Simulation summary

## MnFeNi14 (space group P4/mmm)
GGA-PBEsol results
a-axis lattice constant: 4.918 Å
c-axis length: 6.970 Å

## TaPt9Ga2 (space group P4/mmm), Cd on the Ga site (CdGa), 1 in 8
r²SCAN results
a-axis lattice constant: 3.947 Å
c-axis length: 11.77 Å
average distance from the dopant site to its 12 nearest neighbors: 2.839 Å
relative change in volume per atom: 0.560 %

## AgLuTe2 (space group P-3m1)
HSE results
a-axis lattice constant: 4.312 Å
c-axis length: 7.031 Å
density: 7.891 g/cm3
mean nearest-neighbor separation: 3.046 Å
average distance from Ag to its 6 nearest neighbors: 3.051 Å
expt.: AgLuTe2 (trigonal, CuScS2 type, P3m1): density = 8.06 g/cm³ (X-ray)

## RuCuAl2 (space group Fm-3m)
r²SCAN results
a-axis lattice constant: 5.935 Å

## ZnSiO3 (space group Pnma)
r²SCAN results
a-axis lattice constant: 4.910 Å
lattice constant b: 6.988 Å
c-axis length: 4.811 Å

## Ti3AsN (space group Cmcm)
r²SCAN results
a-axis lattice constant: 3.251 Å
lattice constant b: 10.32 Å
c-axis length: 7.927 Å

## Mg3La3AuIn2 (space group P31m)
r²SCAN results
a-axis lattice constant: 7.773 Å
c-axis length: 4.757 Å

## SiGe (space group P3m1)
r²SCAN results
a-axis lattice constant: 7.851 Å
c-axis length: 9.592 Å

## ordered Mg0.875Zn0.125O (space group P4/mmm), Ag on the Mg site (AgMg) (site 4 of 4), 1 in 28
HSE results
a-axis lattice constant: 4.242 Å
c-axis length: 8.412 Å
average distance from the dopant site to its 6 nearest neighbors: 2.220 Å
relative change in volume per atom: 1.308 %

## trigonal Na3InCl6
HSE results
a-axis lattice constant: 6.956 Å
c-axis length: 12.53 Å
density: 2.508 g/cm3
mean nearest-neighbor separation: 2.612 Å
closest atom–atom distance: 2.530 Å

## delafossite CuInO2 (space group R-3m), Nb on the In site (NbIn), 14.3% Nb
r²SCAN results
a-axis lattice constant: 3.328 Å
c-axis length: 17.38 Å
relative change in volume per atom: 0.948 %

## Ru2CoNi2Al5 (space group P4/mmm), Fe substituting for Ru, 1 in 8
r²SCAN results
a-axis lattice constant: 2.951 Å
c-axis length: 14.18 Å
average distance from the dopant site to its 14 nearest neighbors: 2.738 Å
relative change in volume per atom: -0.069 %

## RbAu3Sn (space group R3m)
r²SCAN results
a-axis lattice constant: 7.148 Å
c-axis length: 9.589 Å
density: 9.335 g/cm3
mean nearest-neighbor separation: 2.836 Å
average distance from Sn to its 6 nearest neighbors: 2.740 Å

## In2GaTe2Se (space group I4mm)
r²SCAN results
a-axis lattice constant: 4.278 Å
c-axis length: 17.77 Å

## MgY3Pd2CuAl2 (space group Amm2)
r²SCAN results
a-axis lattice constant: 3.981 Å
lattice constant b: 12.46 Å
c-axis length: 7.318 Å

## CsMnO6At (space group P312)
r²SCAN results
a-axis lattice constant: 5.185 Å
c-axis length: 6.841 Å

## BeCdSn2P4 (space group I-4)
r²SCAN results
a-axis lattice constant: 5.637 Å
c-axis length: 11.35 Å
density: 4.446 g/cm3
mean nearest-neighbor separation: 2.335 Å
average distance from Sn to its 4 nearest neighbors: 2.526 Å

## LiOH (space group P4/nmm)
HSE06+D3 results
a-axis lattice constant: 3.472 Å
c-axis length: 4.162 Å
expt.: a = 3.557, c = 4.349 Å (tetragonal)

## PtCu3 (space group Pm-3m), Al on the Cu site (AlCu), 1 in 24
r²SCAN results
a-axis lattice constant: 3.688 Å
average distance from the dopant site to its 12 nearest neighbors: 2.616 Å
relative change in volume per atom: 0.404 %

## Ti3Al (space group P63/mmc), Hg on the Al site (HgAl), 1 in 12
r²SCAN results
a-axis lattice constant: 5.759 Å
c-axis length: 4.641 Å
average distance from the dopant site to its 12 nearest neighbors: 2.903 Å
relative change in volume per atom: 0.547 %

## Ta2WVS8 (space group P-6m2), Bi on the Ta site (Bi_{Ta}), 1 in 6
r2SCAN+D3(BJ) results
a-axis lattice constant: 3.298 Å
c-axis length: 24.46 Å
average distance from the dopant site to its 6 nearest neighbors: 2.718 Å
relative change in volume per atom: 2.981 %

## Zr3Cu4Ge2 (space group P31m)
r²SCAN results
a-axis lattice constant: 6.410 Å
c-axis length: 4.004 Å

## Ba5In4S7Te4 (space group Imm2), Sr on the Ba site (SrBa) (site 1 of 3), 20% Sr
HSE results
a-axis lattice constant: 4.364 Å
lattice constant b: 39.41 Å
c-axis length: 7.365 Å
average distance from the dopant site to its 6 nearest neighbors: 3.157 Å
relative change in volume per atom: -1.761 %

## RuAsSe (space group P21), Bi on the As site (BiAs) (site 1 of 2), 1 in 12
r²SCAN results
a-axis lattice constant: 6.155 Å
lattice constant b: 6.125 Å
c-axis length: 6.242 Å
average distance from the dopant site to its 4 nearest neighbors: 2.597 Å
relative change in volume per atom: 1.695 %

## UCu2As2 (space group P-3m1), Ag on the Cu site (AgCu), 1 in 12
GGA-PBEsol results
a-axis lattice constant: 4.020 Å
c-axis length: 6.493 Å
average distance from the dopant site to its 4 nearest neighbors: 2.547 Å
relative change in volume per atom: 1.284 %

## Cd2GeSe4 (space group I-4), P on the Se site (PSe), 1 in 20
HSE results
a-axis lattice constant: 5.746 Å
c-axis length: 11.63 Å
average distance from the dopant site to its 3 nearest neighbors: 2.478 Å
relative change in volume per atom: -0.007 %

## Ti5WMn4 (space group P4/mmm)
GGA-PBEsol results
a-axis lattice constant: 2.960 Å
c-axis length: 15.16 Å

## HfMn4In (space group F-43m)
GGA-PBEsol results
a-axis lattice constant: 6.848 Å

## Ti2Sn3Se10 (space group P-1), Sb on the Sn site (SbSn) (site 2 of 2), 1 in 6
rVV10 results
a-axis lattice constant: 3.795 Å
lattice constant b: 9.045 Å
c-axis length: 11.89 Å
average distance from the dopant site to its 6 nearest neighbors: 2.826 Å
relative change in volume per atom: 0.212 %

## GeO2 (space group I-4)
r²SCAN results
a-axis lattice constant: 9.017 Å
c-axis length: 5.051 Å

## Ru2Co3Ni2 (space group R3m)
r²SCAN results
a-axis lattice constant: 2.566 Å
c-axis length: 43.48 Å

## AlSeAt (space group C2/m)
r2SCAN+D3(BJ) results
a-axis lattice constant: 15.01 Å
lattice constant b: 3.961 Å
c-axis length: 7.194 Å